Calculated properties

Calculations on SiH$_2$Cl$_2$* dissociation to SiH$_2$Cl* + Cl* on the (10$\bar{1}$2) face of Si-terminated TaSi$_2$ carrying 7.9 CH$_3$O per nm² (supercell area of 1.53 nm²) with rev-vdW-DF2 (remark: the layer has a lower arrangement that the search missed; the saddle has no imaginary mode on a rigid slab; the surface itself rearranges; counts from the reactant's rearranged layer; the top may be too high, as its layer is in a higher form than the reactant's; the search may have missed a lower arrangement of the layer; may include a further rebuilding of the surface; a lower path, on which other bonds change too, may exist; the barrier may be too low, as DFT didn't follow the whole path) yield a Cl-Si distance in the transition state (breaking bond) of 3.01 Å, a net Bader charge on the adsorbate in the transition state of -1.14 e and a zero-point correction to the forward barrier of -0.04 eV.
With rev-vdW-DF2, we obtain for the cleavage of one Cl atom from adsorbed SiBrCl$_2$ to form SiBrCl* and Cl* on the Sc/Si termination of ScSi(010) (axes chosen so that c < a < b) (remark: the barrier may be too low, as DFT didn't follow the whole path) a Cl-Si distance in the transition state (breaking bond) of 2.59 Å, a magnitude of the transition state's imaginary frequency (rigid slab) of 15 cm-1, a net Bader charge on the adsorbate in the transition state of -1.20 e and a zero-point correction to the forward barrier of -0.01 eV.